DFT results

monoclinic HfO2 in P21/c, N on O's site next to Ta on Hf's site, on the O site with 4 Hf neighbours at a mean 2.20 Å, net spin 1 μB at charge +1 and 0 μB at charge 0, in a metastable form at charge +1; HSE (remark: one charge is never the lowest (negative U); the host also self-traps holes; such barriers missed their lab check, and real ones can be far lower); Marcus capture barrier (hole capture at charge 0) 0.00 eV
Ru(0001) surface with a 1/4 ML p(2×2) oxygen adlayer in hcp hollow sites, intact adsorbed Hf(OtBu)4, at a coverage of 0.57/nm²; r2SCAN on r2SCAN+rVV10 geometries (remark: a bond of the surface opens); work function with the adsorbate 4.25 eV
reaction Co(CH$_2$CHCH$_2$)(CO)$_3$* → Co(CO)$_3$* + CH$_2$CHCH$_2$* on the Co/Si termination of CoSi(100) precovered by H at 15.4 per nm², in-plane cell area 1.56 nm²; rev-vdW-DF2 (remark: this method missed its lab check on clean surfaces' barriers; DFT didn't follow the whole path); energy of the transition state relative to the gas-phase reactant -0.08 eV; energy of the transition state less that on the clean surface, both relative to the gas 0.75 eV
vacancy-compensated Er-doped Hf$_{0.5}$Zr$_{0.5}$O$_2$ in the antipolar Pbca structure, 6.25% Er on cation sites, 1.56% V_O on O sites, coherent with the (001) plane of the polar phase at -2% biaxial strain, in its own most stable orientation, one SQS supercell (Hf$_{15}$Zr$_{15}$Er$_2$O$_{63}$); HSE06 on r2SCAN+rVV10 geometries (remark: not checked against measurements; 4f levels left out); highest filled level relative to the polar Pca21 film's (aligned at the anions) -0.15 eV; lowest empty level relative to the polar Pca21 film's (aligned at the anions) 0.01 eV
ML WSe$_2$, one impact of a neutral 25 eV Kr atom, θ = 0°, impact parameters 0.51 Å to the topmost Se and 1.48 Å to W 1.7 Å below the top, T = 0 K, depth z positive into the slab from the highest host atom, z < 0 above it; r2SCAN molecular dynamics (remark: one trajectory, not a mean); kinetic energy of the slab (at 478.8 fs) 5.68 eV
4H-SiC, Si antisite on the C site next to a vanadium atom occupying a Si lattice site, 4H polytype, charge +3, Cs symmetry, local vibrational mode: the highest of 4, mainly a stretch of C-Si; r²SCAN (remark: may lie within the host's longitudinal optical band); isotope shift of the harmonic wavenumber (³⁰Si in place of ²⁸Si at the defect's Si) -7.5 cm-1; isotope shift of the harmonic wavenumber (¹³C in place of ¹²C at a C 1.76 Å from the defect's Si) -21.8 cm-1
a 3-atom Nb cluster on Ir(111), lowest flat-lying form; r2SCAN+rVV10; shortest Nb-Nb distance within the cluster 3.12 Å; shortest distance to a surface Ir atom 2.40 Å; net Bader charge on the cluster 2.79 e; net Hirshfeld spin moment on the cluster 0.0 μB; adhesion energy against the free cluster frozen in this shape (positive if bound) 16.45 eV
magnesium- and titanium-codoped wurtzite AlN, with 16.7% and 16.7% of cation sites occupied, respectively, (0001) epitaxial film, +3% biaxial strain, alloy modeled by one Al$_{32}$Mg$_8$Ti$_8$N$_{48}$ SQS, polarization reversal of 48 formula units along the lowest path found without constraints; r2SCAN+rVV10; volume per cation site (at the transition state) 22.14 Å³; c/a ratio (at the transition state) 1.448; theoretical band gap (at the transition state) 1.4 eV
α-cristobalite SiO2(101) with 4.9 single silanols per nm², band of the O-H stretch of hydrogen-bonded OH bonded to Si (the higher in wavenumber of 2 such; one mode per cell) at the reacting site after the step O-H* + RuCpEt(CO)2 → O-Ru(C5H5)(CO)2* + C2H6, 1.6 nm² cell; r2SCAN+rVV10 (remark: such values missed their lab check in r2SCAN+rVV10; the product may have lower forms); harmonic wavenumber 3625 cm-1; harmonic wavenumber with D in place of H 2641 cm-1
β-Ga$_2$O$_3$, S-vacancy pair (S$_{\mathrm{O}}$–V$_{\mathrm{O}}$), at O sites with 3 Ga neighbors (average 1.91 Å) and 3 Ga neighbors (average 1.91 Å), spin moment 1 μB in the +1 charge state and 0 μB in the 0 charge state, with the 0 charge state in a metastable structure; DD-r2SCAN (remark: one charge is never the lowest (negative U); one vibration describes it poorly; the host also self-traps holes; such values missed their lab check); emission width at 0 K (hole capture at charge 0) 0.51 eV
MoC in P-6m2, Zn migration by the vacancy mechanism, on C's site, paired with a vacancy of C; RPBE on r2SCAN geometries (remark: not checked against measurements; activation energies built on it missed their lab check); migration barrier (within the (001) plane) 1.89 eV; upper bound on the migration barrier (in all three dimensions) 4.58 eV; top of the highest hop in which the guest moves (above the lowest guest-vacancy pair) 0.93 eV
bare p(2×2) buckled-dimer (100) surface of silicon modified by adding 5.1 HBr per square nanometer, recoil ejection of H from the surface, PKA: H with 1 H–Si bond to the surface, depth from topmost atom: 1.07 Å, direction: outward normal, cell: 1.18 nm², temperature: 0 K; r2SCAN molecular dynamics (remark: this method missed its lab check on differences between elements' cohesive energies; from the kinematics of one elastic head-on hit from behind, so not a sputtering threshold); minimum He ion energy to give the threshold recoil 5.96 eV; minimum Ne ion energy to give the threshold recoil 21.1 eV; minimum Ar ion energy to give the threshold recoil 39.9 eV; minimum Kr ion energy to give the threshold recoil 81.5 eV; minimum Xe ion energy to give the threshold recoil 127 eV; minimum electron energy to give the threshold recoil 1.76 keV